formula & symmetry & method & spin polarization P of the electric current (P < 0 for minority spin) [%] \\
\hline
tetragonal Os$_{2}$RuO$_{6}$ & P4$_{2}$/mnm & r2SCAN & 3 \\